AgBiSe3Sr (P21/m, no. 11)
functional: r²SCAN+D3(BJ)
remark: doubtful: it includes the strain energy of another functional's geometry
formation energy: -0.98 eV per atom

Ti6GeSb (C2/m), 2 + 2 superlattice
functional: WC
formation energy: -0.43 eV per atom

Ge2Mg2Y (I4/mmm, no. 139)
functional: HSE06
remark: doubtful: it includes the strain energy of another functional's geometry
formation energy: -0.48 eV per atom

CuAl2-type AgIn2
functional: LAK
remark: doubtful: it includes the strain energy of another functional's geometry
formation energy: 0.04 eV per atom

GeSe4Sn (P2221, no. 17), 4/4 superlattice
functional: PBEsol
formation energy: -0.24 eV per atom

AuPb2Sr (Cmcm, no. 63)
functional: PBEsol
formation energy: -0.39 eV per atom

L12 Ag3In
functional: r²SCAN
formation energy: -0.03 eV per atom

CoCrIr (P21/m, no. 11)
functional: MACE-MPA-0 (machine-learned potential)
formation energy: -0.09 eV per atom

PdPtSi (P4/nmm, no. 129)
functional: PET-OMat-S (machine-learned potential)
formation energy: -0.64 eV per atom

AgAuPt6 (P4/mmm, no. 123), 3/3 superlattice
functional: MACE-MPA-0 (machine-learned potential)
formation energy: 0.06 eV per atom

FeV2 (I4/mmm, no. 139)
functional: PBEsol
formation energy: -0.18 eV per atom

ScHfN2 (P4/mmm)
functional: r²SCAN
formation energy: -2.18 eV per atom

BaCsSb (P4/nmm, no. 129)
functional: LDA
remark: doubtful: it includes the strain energy of another functional's geometry
formation energy: -0.87 eV per atom

Nb5Ru2Ta5 (P2/m, no. 10), 1/1 superlattice
functional: SCAN+rVV10
remark: doubtful: it includes the strain energy of another functional's geometry
formation energy: -0.22 eV per atom

Ag2Mg3Sr (P6/mmm, no. 191)
functional: PET-OMat-S (machine-learned potential)
formation energy: -0.23 eV per atom

GaNiPt2 (I4/mmm, no. 139)
functional: PBEsol
formation energy: -0.43 eV per atom

AgPdY2 (Fm-3m, no. 225)
functional: PBEsol
formation energy: -0.59 eV per atom

orthorhombic nickel germanide (Pnma, no. 62)
functional: r²SCAN
formation energy: -0.28 eV per atom

Ir5Ta3Ti3W (Cmm2, no. 35), 1/1 superlattice
functional: LDA
remark: doubtful: it includes the strain energy of another functional's geometry
formation energy: -0.61 eV per atom

Rb2SrCaP2 (P-4m2)
functional: PBEsol
formation energy: -0.74 eV per atom

NiRh2W (I4/mmm, no. 139)
functional: PET-OMat-S (machine-learned potential)
formation energy: -0.21 eV per atom

Au2Ta3W3 (R-3, no. 148), 2/2 superlattice
functional: r²SCAN
formation energy: 0.14 eV per atom

CGeMnZr (P-6m2, no. 187)
functional: r²SCAN
remark: doubtful
formation energy: -0.42 eV per atom

Fe3NiPd2Pt2 (I4mm, no. 107), 1/1 superlattice
functional: PBEsol
formation energy: -0.12 eV per atom

AlRe4W (F-43m, no. 216)
functional: r²SCAN
formation energy: 0.28 eV per atom

CuPdTi4 (Cmmm, no. 65)
functional: PBEsol
formation energy: -0.28 eV per atom

ZrMnZn3Hg (R3m)
functional: r²SCAN
remark: doubtful
formation energy: -0.07 eV per atom

Ag2As2Ba (I4/mmm, no. 139)
functional: SCAN
remark: doubtful: it includes the strain energy of another functional's geometry
formation energy: -0.57 eV per atom

CoFeMoPt (P4/mmm, no. 123), 2/2 superlattice
functional: PBEsol
formation energy: -0.12 eV per atom

GeNTi3 (Cmcm, no. 63)
functional: r²SCAN+SOC
remark: doubtful: it includes the strain energy of another functional's geometry
formation energy: -1.27 eV per atom

AuC4CuRb2 (P4/mmm, no. 123), 1/1 superlattice
functional: PET-MAD-S 1.6 (machine-learned potential)
formation energy: 0.13 eV per atom

Ag2LiPSbYb (P-3m1, no. 164), 2/2 superlattice
functional: r²SCAN
remark: doubtful
formation energy: -0.59 eV per atom